Computed values

[r2SCAN meta-GGA] cubic yttria, H_i–H_i, charge 0, C1 symmetry, local vibrational mode: the 4th highest of 6 (remark: the structure may be metastable in r2SCAN): isotope shift of the harmonic wavenumber (D in place of H at both of the defect's H) = -255.3 cm-1, harmonic H/D wavenumber ratio (D in place of H at both of the defect's H) = 1.362
[r2SCAN meta-GGA] cubic diamond (carbon), C_i–C_i, charge -1, C1 symmetry, local vibrational mode: the 9th highest of 9 found about its light atoms, mostly of atoms other than the defect's C and C: isotope shift of the harmonic wavenumber (¹³C in place of ¹²C at both of the defect's C) = -2.1 cm-1
[r2SCAN meta-GGA] A-lanthana, Zr_La–O_i, charge +1, at a 6-fold site of O, C1 symmetry, local vibrational mode: the only one found about its light atoms, mainly a stretch of O-O (remark: its lab check passed, but had no case like this): isotope shift of the harmonic wavenumber (¹⁸O in place of ¹⁶O at the defect's O) = -26.6 cm-1, isotope shift of the harmonic wavenumber (¹⁸O in place of ¹⁶O at an O 1.46 Å from the defect's O) = -24.8 cm-1
[r2SCAN meta-GGA] wurtzite GaN (P63mc), B on Ga's site next to Sn on Ga's site, charge +1, C1 symmetry, local vibrational mode: the 6th highest of 7, in a phonon gap (remark: its lab check passed, but had no case like this): isotope shift of the harmonic wavenumber (¹⁰B in place of ¹¹B at the defect's B) = 4.3 cm-1
[r2SCAN meta-GGA] ordered Hf0.5Zr0.5O2 (Pc, no. 7), Al_Hf–C_O, polar orthorhombic phase, Hf and Zr in alternate (001) planes, charge +3, at a 3-fold site of O, C1 symmetry, local vibrational mode: the highest of 3 (remark: its lab check passed, but had no case like this): isotope shift of the harmonic wavenumber (¹³C in place of ¹²C at the defect's C) = -32.4 cm-1, isotope shift of the harmonic wavenumber (¹⁸O in place of ¹⁶O at an O 1.29 Å from the defect's C) = -21.3 cm-1
[r2SCAN meta-GGA] zinc-blende GaP (F-43m), N on P's site next to a vacancy of P, charge +1, C1 symmetry, local vibrational mode: the 2nd highest of 3: isotope shift of the harmonic wavenumber (¹⁵N in place of ¹⁴N at the defect's N) = -14.0 cm-1
[r2SCAN meta-GGA] zinc-blende Si0.5Ge0.5 (F-43m, no. 216), Sb_Si–O_i, an ordered alloy, charge -1, Cs symmetry, local vibrational mode: the 8th highest of 8, in a phonon gap (remark: its lab check passed, but had no case like this): isotope shift of the harmonic wavenumber (¹⁸O in place of ¹⁶O at the defect's O) = -7.9 cm-1
[r2SCAN meta-GGA] rutile GeO2 (P42/mnm), N on O's site next to interstitial H, charge +1, Cs symmetry, local vibrational mode: the highest of 3, mainly a stretch of O-H (remark: rough, as the stretch pulls hard on its neighbours): isotope shift of the harmonic wavenumber (D in place of the defect's H) = -898.2 cm-1, harmonic H/D wavenumber ratio (D in place of the defect's H) = 1.373, isotope shift of the harmonic wavenumber (¹⁸O in place of ¹⁶O at an O 0.99 Å from the defect's H) = -10.8 cm-1
[r2SCAN meta-GGA] 4H-SiC (P63mc), N on C's site next to O on C's site, 4H polytype, charge -1, C1 symmetry, local vibrational mode: the 2nd highest of 2, in a phonon gap (remark: its lab check passed, but had no case like this): isotope shift of the harmonic wavenumber (¹⁸O in place of ¹⁶O at the defect's O) = -4.8 cm-1, isotope shift of the harmonic wavenumber (¹⁵N in place of ¹⁴N at the defect's N) = -0.8 cm-1
[r2SCAN meta-GGA] zinc-blende InP (F-43m), Mg on In's site next to interstitial H, charge 0, C3v symmetry, local vibrational mode: the 7th highest of 8, in a phonon gap (remark: its lab check passed, but had no case like this; the cell may be too small): isotope shift of the harmonic wavenumber (²⁶Mg in place of ²⁴Mg at the defect's Mg) = -1.2 cm-1
[r2SCAN meta-GGA] beta-Ga2O3 (C2/m), Li on Ga's site next to Si on Ga's site, charge -1, at a 4-fold site of Ga and a 6-fold site of Ga, C1 symmetry, local vibrational mode: the highest of 4, mainly a stretch of O-Si (remark: its lab check passed, but had no case like this): isotope shift of the harmonic wavenumber (³⁰Si in place of ²⁸Si at the defect's Si) = -12.2 cm-1, isotope shift of the harmonic wavenumber (¹⁸O in place of ¹⁶O at an O 1.61 Å from the defect's Si) = -29.8 cm-1
[r2SCAN meta-GGA] wurtzite AlN (P63mc), S on N's site next to interstitial N, charge 0, Cs symmetry, local vibrational mode: the highest of 2, shared by the defect's S and N (remark: may lie within the host's longitudinal optical band): isotope shift of the harmonic wavenumber (¹⁵N in place of ¹⁴N at the defect's N) = -18.4 cm-1, isotope shift of the harmonic wavenumber (³⁴S in place of ³²S at the defect's S) = -6.7 cm-1
[r2SCAN meta-GGA] zinc-blende GaAs (F-43m), N on As's site next to Si on As's site, charge -1, Cs symmetry, local vibrational mode: the 5th highest of 6, mainly a stretch of Ga-Si: isotope shift of the harmonic wavenumber (³⁰Si in place of ²⁸Si at the defect's Si) = -9.8 cm-1
[r2SCAN meta-GGA] B4 zinc(II) oxide, Si_Zn–V_Zn, charge 0, C1 symmetry, local vibrational mode: the 4th highest of 5 found about its light atoms, mostly of atoms other than the defect's Si (remark: its lab check passed, but had no case like this; further local modes may be missing): isotope shift of the harmonic wavenumber (³⁰Si in place of ²⁸Si at the defect's Si) = -1.4 cm-1
[r2SCAN meta-GGA] ferroelectric orthorhombic hafnia, Ti_Hf–H_i, charge -2, C1 symmetry, local vibrational mode: the 3rd highest of 3: isotope shift of the harmonic wavenumber (D in place of the defect's H) = -270.3 cm-1, harmonic H/D wavenumber ratio (D in place of the defect's H) = 1.321
[r2SCAN meta-GGA] 2H-tungsten diselenide, O_Se–P_Se, 2H polytype, at the measured lattice, charge -1, C3v symmetry, local vibrational mode: the 2nd highest of 5, 2-fold degenerate: isotope shift of the harmonic wavenumber (¹⁸O in place of ¹⁶O at the defect's O) = -26.1 cm-1
[r2SCAN meta-GGA] bixbyite indium(III) oxide, N_O–Zn_In, charge +2, C1 symmetry, local vibrational mode: the only one, mainly a stretch of O-N (remark: its lab check passed, but had no case like this): isotope shift of the harmonic wavenumber (¹⁵N in place of ¹⁴N at the defect's N) = -24.7 cm-1, isotope shift of the harmonic wavenumber (¹⁸O in place of ¹⁶O at an O 1.26 Å from the defect's N) = -36.4 cm-1
[r2SCAN meta-GGA] rhombohedral perovskite LAO, N_O–N_O, charge 0, C1 symmetry, local vibrational mode: the only one found about its light atoms (remark: its lab check passed, but had no case like this): isotope shift of the harmonic wavenumber (¹⁵N in place of ¹⁴N at both of the defect's N) = -6.5 cm-1